Simulation summary

Within r2SCAN on HSE06 geometries, a silver substitutional on titanium in antiferrodistortive strontium titanium trioxide (charge -2, spin 1/2, about Ci symmetry, nucleus: O with 1 Ti at 1.84 Å, 1 Ag at 2.07 Å and 4 Sr at 2.61 to 2.94 Å, 2.07 Å from the atom with the most spin, mean of 2 alike) (remark: some of the distortion may be the host's own; in a test radical the isotropic part was over 25% off the all-electron value) is found to have a ¹⁷O hyperfine coupling (Axx + Ayy + Azz)/3 of -76.2 MHz and an anisotropic part b of the ¹⁷O hyperfine interaction (A∥ = a_iso + 2b) of -20.1 MHz.